NaCa3B8C12 (Pmm2, no. 25) / DFT-r2SCAN / formation energy: -0.25 eV per atom
uranium tungsten oxide UWO6 (R-3, no. 148) / r2SCANh / volume: 14.7 Å³ per atom